DFT results

1. Sc₂SbTe (R3m): GGA-PBEsol DOS near E_F (about ±0.2 eV) 0.662 states/eV per atom, avg. Fermi velocity v_F 3.005 10⁵ m/s, Voigt–Reuss–Hill shear modulus 37.55 GPa, Young's modulus (Voigt–Reuss–Hill average) 95.41 GPa, free-carrier plasma energy averaged over all directions 2.898 eV, intraband plasma frequency ω_p (E ∥ ab) 3.249 eV
2. Sn₂In₂STe₄ (P3̄m1): HSE DOS near E_F (about ±0.2 eV) 0.031 states/eV per atom